Simulation summary

At the r²SCAN level, WAl12 (Im-3) shows a plasma frequency of 3.57 eV, a rms Fermi velocity of 5.56 ×10⁵ m/s and a resistivity times mean free path of 23.5 ×10⁻¹⁶ Ω m².
At the r²SCAN level, LaY3 (Cmcm) shows a plasma frequency of 2.35 eV, a rms Fermi velocity of 2.71 ×10⁵ m/s, a resistivity times mean free path of 25.8 ×10⁻¹⁶ Ω m², a lowest plasma frequency of 1.91 eV, a highest plasma frequency of 3.01 eV and a resistivity times mean free path along best axis of 16.6 ×10⁻¹⁶ Ω m².
According to r²SCAN, CaAuIn (P63/mmc) has a plasma frequency of 5.43 eV, a rms Fermi velocity of 8.06 ×10⁵ m/s, a resistivity times mean free path of 14.6 ×10⁻¹⁶ Ω m², a lowest plasma frequency of 4.98 eV, a highest plasma frequency of 6.25 eV and a resistivity times mean free path along best axis of 12.6 ×10⁻¹⁶ Ω m².
At the r²SCAN level, Ti5Ru6Zn (Immm) shows a plasma frequency of 3.93 eV, a rms Fermi velocity of 4.17 ×10⁵ m/s, a resistivity times mean free path of 15.0 ×10⁻¹⁶ Ω m², a lowest plasma frequency of 3.59 eV, a highest plasma frequency of 4.43 eV and a resistivity times mean free path along best axis of 12.6 ×10⁻¹⁶ Ω m².